compound, space group, case, method, remark, direction-averaged optical dielectric constant, static refractive index n(0) averaged over directions
GaCu2BTe4, No. 82, uniaxial [100] strain of +0.5%, GGA-PBEsol, doubtful, 13.20, 3.633